Simulation summary

AM05 predicts that bismuth substituting for silicon in tribarium silicate (P-43m, #215) (1-in-4 replacement) has a net spin moment of the cell of 1 μB and a largest spin moment on one atom of 0.188 μB.
GGA-PBEsol predicts that tin substituting for aluminum in SrAlNbO5 (C2/c, #15) (1-in-4 replacement) has a net spin moment of the cell of 0.925 μB and a largest spin moment on one atom of 0.101 μB.
GGA-PBEsol predicts that a neutral In vacancy (site 1 of 3) in In3GaAl3P7 (Cm) (42-atom cell) (remark: doubtful) has a net spin moment of the cell of 0.232 μB and a largest spin moment on one atom of 0.061 μB.
r2SCAN+D4 predicts that a neutral Cu interstitial in RbSbO2 (C2/c) (32-atom cell) has a net spin moment of the cell of 1 μB and a largest spin moment on one atom of 0.056 μB.
LDA predicts that neutral interstitial arsenic in In2Al2AsSb3 (P1, #1) (periodic cell with 32 atoms) has a net spin moment of the cell of 0.994 μB and a largest spin moment on one atom of 0.415 μB.
TASK gives a neutral vacant gallium site (4-fold site) in zinc gallate (Imma, #74) (periodic cell with 28 atoms) a net spin moment of the cell of 2.998 μB and a largest spin moment on one atom of 0.548 μB.
r2SCAN+rVV10 gives a neutral indium-on-manganese antisite in MnIn2GeO6 (R3, #146) (periodic cell with 40 atoms) (remark: doubtful: the moment doesn't fit the electron count, so bands are partly filled on this k-mesh) a net spin moment of the cell of 15.01 μB and a largest spin moment on one atom of 4.274 μB.
PBE0-1/3 gives sulfur substituting for fluorine in Cs2NaAlF6 (Fm-3m, #225) (1-in-24 replacement) a net spin moment of the cell of 1 μB and a largest spin moment on one atom of 0.553 μB.
vdW-DF2 gives a neutral Ni-on-Al antisite (next to 6 Al, 4 Cu and 4 Ni) in CoNi2CuAl4 (P4mm) (32-atom cell) (remark: doubtful) a net spin moment of the cell of 1.642 μB.
rVV10 predicts that a neutral bromine-on-plutonium antisite in plutonium tribromide (Cmcm, #63) (periodic cell with 24 atoms) has a net spin moment of the cell of 23.31 μB and a largest spin moment on one atom of 4.662 μB.
RS-DDH gives V substituting for Al in zinc-blende AlP (F-43m) (1 in 27) a net spin moment of the cell of 2 μB and a largest spin moment on one atom of 1.897 μB.
SCAN+rVV10 gives molybdenum substituting for silicon in copper metasilicate (Pmma, #51) (1-in-8 replacement) (remark: not the ground state) a net spin moment of the cell of 8 μB and a largest spin moment on one atom of 0.716 μB.
GGA-PBEsol predicts that indium substituting for titanium in strontium hexafluorotitanate (Fm-3m, #225) (1-in-4 replacement) has a net spin moment of the cell of 0.993 μB and a largest spin moment on one atom of 0.089 μB.
r²SCAN gives a neutral Ga vacancy (next to 3 As and 1 P) in Ga3Al4P6As (R3m) (56-atom cell) (remark: doubtful: the moment doesn't fit the electron count, so bands are partly filled on this k-mesh) a net spin moment of the cell of 1.222 μB and a largest spin moment on one atom of 0.380 μB.
r2SCAN+rVV10 predicts that selenium substituting for nickel in hexagonal perovskite barium nickelate (1-in-6 replacement) has a net spin moment of the cell of 2 μB and a largest spin moment on one atom of 0.806 μB.
GGA-PBEsol gives gold substituting for vanadium (10-fold site) in SrV3O7 (Pmmn, #59) (x_Au = 8.33%) a net spin moment of the cell of 6 μB and a largest spin moment on one atom of 0.669 μB.
r2SCAN+D3(BJ)-ATM predicts that a neutral vacant strontium site in BaSrSi (Pnma, #62) (periodic cell with 24 atoms) (remark: doubtful: the moment doesn't fit the electron count, so bands are partly filled on this k-mesh) has a net spin moment of the cell of 1.6 μB and a largest spin moment on one atom of 0.377 μB.
r2SCAN+D3(BJ) gives molybdenum substituting for phosphorus in copper selenophosphate (I-42m, #121) (1-in-5 replacement) a net spin moment of the cell of 1 μB and a largest spin moment on one atom of 0.856 μB.
r2SCAN+rVV10 predicts that Ni substituting for Zn in ZnO (F-43m) (1 in 27) (remark: doubtful: the run may have ended in a false, metastable or unconverged electronic or spin state) has a net spin moment of the cell of 2.074 μB and a largest spin moment on one atom of 1.646 μB.
PBE0 predicts that Ge substituting for Al in LaAlO3 (Imma) (25% Ge) (remark: doubtful) has a net spin moment of the cell of 0.222 μB and a largest spin moment on one atom of 0.026 μB.
HSE06 predicts that bismuth substituting for copper in copper aluminate spinel (1-in-4 replacement) has a net spin moment of the cell of 2 μB and a largest spin moment on one atom of 0.791 μB.
GAM gives a neutral vacant cobalt site (next to 5 Fe and 3 Ge) in Fe2Co3Ge (P-3m1, #164) (periodic cell with 36 atoms) a net spin moment of the cell of 62.36 μB and a largest spin moment on one atom of 3.049 μB.
OFR2 predicts that P substituting for S in CoAl2S4 (I41/amd) (1 in 16) (remark: not the ground state; doubtful: the moment doesn't fit the electron count, so bands are partly filled on this k-mesh) has a net spin moment of the cell of 11.22 μB and a largest spin moment on one atom of 2.330 μB.
HSE06 gives bismuth substituting for calcium in CaV2O5 (P21/m, #11) (1-in-4 replacement) (remark: doubtful) a net spin moment of the cell of 0.000 μB and a largest spin moment on one atom of 1.242 μB.